Calculations on the reaction SiH2Cl* → SiHCl* + H* (decomposition of an adsorbed fragment; the group's H moves to a surface Si atom that is three or more bonds from its site, and its Si atom bonds to a surface Si atom that is two bonds from its site) at the two atoms of one dimer (Si-SiH2Cl and Si-Cl) on otherwise clean Si(001)-2×1, with one P atom in the nearest like top site that isn't bonded to the site (2.36 nm² cell) with rev-vdW-DF2//r²SCAN+rVV10 (remark: not checked against measurements; a bare dimer is flat rather than buckled in some state) yield a net energy change on reaction, ΔE of -0.38 eV and a reaction energy to the product, at the best site found of -0.83 eV.
Calculations on a surface Cu atom (bonded to 9 Cu, and to O of the adsorbate; 0.1 Å above the adsorbate-free surface's top heavy atom) beside intact adsorbed EtOH on bare Cu(111) (coverage 1.14 per nm²) with PBEsol ΔSCF on r²SCAN+rVV10 geometries yield a Cu 2p3/2 core-level binding energy relative to EF (calibrated against one experimental peak) of 932.43 eV and a binding energy offset of the copper 2p3/2 photoemission peak from the substrate's own peak of -0.38 eV.
Calculations on an O atom (bonded to 3 Ga; 2.98 Å from the defect) at interstitial H (charge -1; as a hydroxyl; nearest metals Ga at 2.3 Å, Ga at 2.5 Å, Ga at 2.6 Å, Ga at 2.9 Å and Ga at 3.2 Å) in amorphous Ga2O3 with LAK on r²SCAN geometries (remark: such values missed their lab check; a learned potential made the glass; metals trap two of the electrons, and in HSE06 such forms are almost never as stable as charge +1; includes a lasting rearrangement of the glass) yield a ¹⁷O QCC (C_Q) of 6.09 MHz.
Calculations on gaseous NbOCl (name: chlorooxoniobium) with ωB97M-V without VV10//ωB97X-D3(BJ) yield a μ_tot of 4.53 D.
With r²SCAN, we obtain for a Hf(Ge) center in diamond-cubic Ge (charge-neutral defect, Hf relaxed from the lattice site to an interstitial-like position next to a vacancy) (remark: rough, as its electronic state depends on the k-points) an interatomic distance from Hf to each of its 2 nearest Ge among the neighbours of Hf and of its original site of 2.64 Å, a Hf–Ge bond-stretching force constant k (2 closest Ge among the neighbours of Hf and of its original site) of 6.6 eV/Å², a d(Hf–Ge) for the 3rd closest Ge neighboring Hf or its starting site of 2.65 Å, a stretching constant k(Hf–Ge) for the 3rd nearest Ge among atoms neighboring Hf or its starting site of 6.2 eV/Å², a Hf–Ge distance (4th to 5th nearest Ge among the neighbors of Hf and of its initial site) of 2.68 Å and a Hf–Ge stretching force constant for the 4th to 5th nearest Ge among the neighbors of Hf and of its initial site of 5.4 eV/Å².
Calculations on gaseous WCl3 (10 Pa in 100 Pa N₂) with unimolecular rate theory on ωB97M(2)//PBE0-D3(BJ) (remark: the same calculation in ωB97M-V missed its lab check on main-group rates; a ground state's spin is unsure) yield a log10 of an upper bound on the summed rates of all one-step unimolecular decomposition channels in s⁻¹ at 100 °C of -45.3, a log10 of an upper bound on the summed rates of all one-step unimolecular decomposition channels in s⁻¹ at 200 °C of -33.0, a log10 of an upper bound on the summed rates of all one-step unimolecular decomposition channels in s⁻¹ at 300 °C of -25.1 and a log10 of an upper bound on the summed rates of all one-step unimolecular decomposition channels in s⁻¹ at 400 °C of -19.6.
Calculations on a Zn atom (bonded to 4 O at 1.94 to 2.03 Å) (the higher in coupling of 2 such) in amorphous In-Zn oxide (In:Zn = 1:3) (defect-free, quenched sample 1) with r²SCAN with semicore states (remark: such values missed their lab check; a learned potential made the glass) yield a C_Q(⁶⁷Zn) of 21.6 MHz.
Calculations on interstitial Zn in anatase TiO2 (space group I41/amd) with r²SCAN with HSE06 band edges + a hydrogenic model with r²SCAN's band mass (remark: a lower state may be missing; the host's gap is unsure) yield an ε(2+/+) − Ev of 3.62 eV, an Ec − ε(2+/+) of 0.02 eV, an ε(+/0) − Ev of 3.63 eV and a donor ionization energy (+/0) of 0.00 eV.